First-principles data

copper silicide Cu₂Si (R3̄m, #166) by DFT-HSE06 (remark: without LO-TO splitting) => maximum zone-center phonon frequency (no LO-TO splitting) 342 1/cm
manganese gallium germanide MnGaGe (P4/nmm, #129), ε_[100] = -0.8%, uniaxial by MACE-MPA-0 (machine-learned potential) (remark: without LO-TO splitting) => maximum zone-center phonon frequency (no LO-TO splitting) 213 1/cm
In₂Al₂NSb₃ (P4̄m2, #115) by PET-OMAD-S (machine-learned potential) (remark: without LO-TO splitting) => maximum zone-center phonon frequency (no LO-TO splitting) 371 1/cm
ordered InP₀.₇₅As₀.₂₅ (R3̄m, #166) by HSE12s (remark: without LO-TO splitting) => maximum zone-center phonon frequency (no LO-TO splitting) 261 1/cm